Calculated properties

monoclinic Y5ZrN6 [C2/m]
functional: r²SCAN
density: 6.08 g/cm³
energy above competing phases: -10 meV/atom
cohesive energy: 6.56 eV/atom
states at Fermi level: 0.13 per eV per atom

hexagonal YNb3O6 [P6322]
functional: r²SCAN
density: 6.03 g/cm³
energy above competing phases: -25 meV/atom
cohesive energy: 7.04 eV/atom

rhombohedral GaVO2 [R-3m]
functional: r²SCAN
density: 5.64 g/cm³
energy above competing phases: 146 meV/atom
cohesive energy: 5.27 eV/atom
states at Fermi level: 0.25 per eV per atom

hexagonal V12N13 [P-6m2]
functional: r²SCAN
density: 6.20 g/cm³
energy above competing phases: 68 meV/atom
cohesive energy: 5.97 eV/atom
states at Fermi level: 0.21 per eV per atom

trigonal UHf2C3 [P-3m1]
functional: r²SCAN
density: 12.96 g/cm³
energy above competing phases: 12 meV/atom
cohesive energy: 7.64 eV/atom
states at Fermi level: 0.45 per eV per atom

tetragonal ordered Ta0.5Nb0.5C [I41/amd]
functional: r²SCAN
density: 11.06 g/cm³
energy above competing phases: 22 meV/atom
cohesive energy: 8.07 eV/atom
states at Fermi level: 0.32 per eV per atom

Lu2YC [P-3m1]
functional: r2SCAN+D4
density: 7.97 g/cm³
energy above competing phases: 18 meV/atom
states at Fermi level: 0.57 per eV per atom

Mg3V2O8 [Cmce]
functional: r2SCAN+rVV10
density: 3.55 g/cm³
energy above competing phases: -30 meV/atom
cohesive energy: 5.81 eV/atom
measured: density = 3.473 g/cm³ (orthorhombic, calculated crystallographic density)